{"formula": "Sb2Se2Te", "case": "sheet", "xc": "DFT-PBEsol", "lattice constant a [Å]": 4.075, "thickness between the outermost atoms [Å]": 7.124}
{"formula": "ordered BaHf0.5Zr0.5O3", "sg": "P4/mmm", "case": "Na substituting for Ba, 1 in 6", "xc": "DFT-r2SCAN", "lattice constant a [Å]": 4.174, "c-axis length [Å]": 8.362, "average distance from the dopant site to its 12 nearest neighbors [Å]": 2.996, "change in average atomic volume [%]": -0.627}
{"formula": "ReWO4", "case": "2D form", "xc": "DFT-PBEsol", "lattice constant a [Å]": 2.881, "b [Å]": 4.765, "average distance from each atom to its closest neighbor [Å]": 2.037, "thickness between the outermost atoms [Å]": 2.481, "average distance d_avg from Re to the 6 nearest atoms [Å]": 2.054}
{"formula": "In5GaSe6", "case": "sheet", "xc": "DFT-r2SCAN", "lattice constant a [Å]": 3.986, "b [Å]": 20.75, "thickness between the outermost atoms [Å]": 5.409}